Formula & System & Functional & Remark & Initial-state part of the Ti 2p3/2 shift (relative to the substrate's own line) [eV] \\
\hline
(001)-oriented anatase TiO2 after surface hydroxylation (4.7 × 10¹⁴ terminal OH groups/cm²) & surface Ti atom (bonded to 5 O, and to O of the adsorbate; 1.6 Å below the adsorbate-free surface's top heavy atom; one of 2 alike) beside intact adsorbed Si(nPr)(OMe)3, coverage 0.78 per nm² & r2SCAN ΔSCF on r2SCAN+rVV10 geometries & its lab check passed, but had no case like this; the real surface's full reconstruction is left out; less sure for a transition metal in a compound & -0.21 \\